{"compound": "excess Sb atom in non-crystalline Si2N2O", "system": "charge +3, mean over cells' lowest sites", "method": "r²SCAN", "remark": "this method missed its lab check; a learned potential made the glass; the guest binds to a flaw of the glass in some cells", "distance from Sb to its nearest atom [Å]": 1.99}
{"compound": "V_O near the a-Al2O3/a-InGaZn4O7 interface", "system": "1.4 Å into the amorphous InGaZn4O7 from interface 2, total charge +1, reaction: H in the O vacancy → the vacancy + H on a nearby anion", "method": "HISS + transition-state theory with a kT/h prefactor", "remark": "one path at one site in one model; the products have a lower arrangement; not checked against measurements", "log10 of the zero-point-corrected reverse rate per second (at 125 °C)": 3.7, "log10 of the zero-point-corrected reverse rate per second (at 400 °C)": 7.7}
{"compound": "breaking of the Al-O bond in a cluster model of Al2O3, Al(OH)2(H2O)-OAl(OH)2(H2O), on reaction with OH⁻ in the aqueous phase", "system": "3 further explicit waters, etchant at 1 mol/L, hydrolysis", "method": "ωB97M-V/SMD//B3LYP-D4", "remark": "this method missed its lab check; the metal has fewer neighbors than in many solids, so may react far more easily than its film; the metal may hold too few waters; ωB97M-V's barriers on metals are below measured ones; forms with a further bridge, which can be much lower, were left out", "gas-phase electronic part of the Gibbs energy barrier at 25 °C [kJ/mol]": 16.5, "continuum solvation part of the Gibbs energy barrier at 25 °C [kJ/mol]": 13.7, "zero-point part of the Gibbs energy barrier at 25 °C [kJ/mol]": -3.9, "thermal enthalpy part of the Gibbs energy barrier at 25 °C [kJ/mol]": -2.1, "entropic (-TΔS) part of the Gibbs energy barrier at 25 °C [kJ/mol]": 4.7}
{"compound": "freestanding (110)-oriented tetragonal Hf0.5Zr0.5O2 (P42/nmc) thin film with a thickness of 6 cation layers", "system": "indexed on a 3.6 × 3.6 × 5.2 Å cell, Hf and Zr in alternate planes, with 1 H2O taken up on each face per 26 Å² cell", "method": "HSE06 on r2SCAN+rVV10 geometries", "remark": "not checked against measurements; it may have no barrier to the lower form; sensitive to the arrangement of H; only metastable", "magnitude of the difference between its faces' vacuum levels [eV]": 0.02, "change in ionisation energy from the bare film (from the bulk band edge, mean of both faces) [eV]": -0.98}
{"compound": "gas-phase dissociative ionization e⁻ + Mo(NtBu)(NMe2)2 → Mo(NMe2)2⁺ + NtBu + 2 e⁻", "method": "B2GP-PLYP-D3(BJ)//ωB97X-D3(BJ)", "remark": "not checked against measurements; a ground state's spin is unsure", "thermochemical threshold energy at 0 K [eV]": 10.87}
{"compound": "Hf0.5Zr0.5O2 (polar orthorhombic Pca2₁) doped with Y on 6.25% of the cation sublattice and charge-balanced by vacancies on 1.56% of O sites", "system": "(001) film at -3% biaxial strain, one quasi-random Hf15Zr15Y2O63 cell, uniform polarization reversal with oxygen crossing the cation planes, through Pbcm", "method": "GGA-PBEsol", "remark": "not checked against measurements", "switching barrier [meV per formula unit]": 113.6, "energy of the reversed state relative to the start, with the dopants left in place [meV per formula unit]": 2.2, "spontaneous polarization (half the charge switched along c) [μC/cm²]": 65.8}
{"compound": "reaction Mo(N(CH3)2)4(g) + 2 SiH3N(CH3)2(g) → MoSi2(s) + 6 CH3NCH2(g) + 6 H2(g)", "method": "ωB97M(2) with measured sublimation enthalpies and rev-vdW-DF2's formation energy of the solid", "remark": "the same calculation in ωB97M-V missed its lab check", "reaction enthalpy at 298 K [eV]": 3.37}
{"compound": "clean RuAl(110) surface", "system": "F atom (bonded to Ta; F-Ta 1.87 Å) of intact adsorbed TaF5, coverage 1.00 per nm²", "method": "r2SCAN ΔSCF on r2SCAN+rVV10 geometries", "remark": "not checked against measurements", "core-level F 1s binding-energy shift (relative to F bonded to Ta in gaseous TaF5, 1.84 Å from its heavy neighbour, after adding the adsorbate-free surface's work function) [eV]": -3.96, "initial-state part of the F 1s shift (relative to F bonded to Ta in gaseous TaF5, 1.84 Å from its heavy neighbour, after adding the adsorbate-free surface's work function) [eV]": -1.21, "final-state (screening) part of the F 1s shift (relative to F bonded to Ta in gaseous TaF5, 1.84 Å from its heavy neighbour, after adding the adsorbate-free surface's work function) [eV]": -2.75}
{"compound": "a-Ga2O3", "system": "Ga atom (bonded to 4 O; 3.80 Å from the defect) at an O vacancy holding one H (charge +1; as H on metal; the missing O was bonded to 3 Ga; nearest metals Ga at 1.7 Å, Ga at 2.0 Å, Ga at 2.0 Å, Ga at 2.9 Å and Ga at 3.1 Å)", "method": "r²SCAN", "remark": "such values missed their lab check; a learned potential made the glass; the sign means little, as η is near 1", "quadrupole coupling C_Q of ⁷¹Ga [MHz]": -2.8, "field-gradient asymmetry η": 0.93}
{"compound": "scandium trialuminide", "space_group": "#221", "system": "0.2 at.% excess Sc", "method": "PBEsol + dilute-defect thermodynamics", "remark": "the same calculation in r2SCAN missed its lab check on diffusion in compounds; no saddle was resolved above the path's highest minimum; the saddle point is unconfirmed", "effective activation energy at 300 °C of diffusion by the Al interstitial, formation plus migration [eV]": 3.66}
{"compound": "α-cristobalite SiO2(101) surface with 4.9 single silanol groups per nm²", "system": "C atom (in C2H5Al; bonded to 2 H and Al) of the adsorbed product of the step O-AlMe2* + H → O-AlMe(CH2)* + H2 (earlier: AlMe3 monomer binds at O-H and loses Me as CH4), coverage 0.61 per nm²", "method": "PBEsol ΔSCF on r2SCAN+rVV10 geometries", "remark": "not checked against measurements; the product may have lower forms; less sure, as electrons probably drifted into a level that the hole pulls down; about the mean of a spin-split line", "core-level C 1s binding-energy shift (relative to C bonded to 3 H and Al in gaseous AlMe3) [eV]": 0.48}
{"compound": "Σ11 (441)/(-2-25)[1-10] asymmetric tilt grain boundary in diamond-cubic Si", "method": "r²SCAN", "shortest Si-Si distance [Å]": 2.29}